DFT results

Within HSE06 hybrid DFT, SrNiF$_6$ (R$\bar{3}$m) (16 GPa) (remark: without LO-TO splitting) is found to have a highest phonon wavenumber at q = 0 (without LO–TO splitting) of 714 cm⁻¹.

Within PET-OMat-S (machine-learned potential), Al4PAs2Sb (P-42m) (+1.2% uniaxial strain along [110]) is found to have a mean κ$_{lat}$ (T = 300 K) of 32.19 W m-1 K-1, a κ$_L$ (⊥ c, 300 K) of 31.93 W m-1 K-1, a lattice thermal conductivity in the c direction at 300 K of 32.72 W m-1 K-1 and an average κ$_L$ at 300 K (isotopically pure) of 32.80 W m-1 K-1.

Sc2InAlN4 (C2/m) (-1.6% uniaxial strain along [100]) was studied in DFT (PBEsol), where its computed band gap equals 1.51 eV.

FrLuSe$_2$ (R$\bar{3}$m) was studied in SCAN+rVV10, where its ΔH$_f$ equals -1.86 eV per atom.

Cs$_3$SO$_4$F (P$\bar{4}$3m) was studied in DFT (PBEsol), where its atomic volume equals 22.7 Å3/atom.

Within rMS-RPBEl, Ta$_4$W (R$\bar{3}$m) is found to have an atomic volume of 17.3 Å3/atom.

Sr$_2$Mg$_2$Au$_2$SiGe$_3$ (C2) was studied in AM05, where its density of states N(E) averaged over approximately E$_F$ ± 0.4 eV equals 0.235 states/eV per atom.

Within DFT (PBEsol), Cs5CuSbAs (R3m) is found to have a polycrystalline P-wave velocity of 2.164 km/s, a transverse elastic wave velocity in the polycrystal of 1.050 km/s and a Θ$_D$ (elastic) of 103.0 K.

MgCu2Ga (P4/mmm) was studied in HSE06 hybrid DFT, where its atomic volume equals 14.4 Å3/atom.

Ag3Mg2BiO6 (C2/m) was studied in DFT (PBEsol) (remark: doubtful: the gap is so narrow that the bands may be inverted), where its directionally averaged hole effective mass (harmonic mean) equals 1.082 mₑ.

Within MGGAC, Au$_2$ZnSiO$_4$ (I$\bar{4}$) is found to have a density of states N(E) averaged over approximately E$_F$ ± 0.2 eV of 0.353 states/eV per atom.

Within r²SCAN+D3(BJ), Ga7AlSe8 (P3m1) is found to have a computed smallest direct gap of 1.545 eV.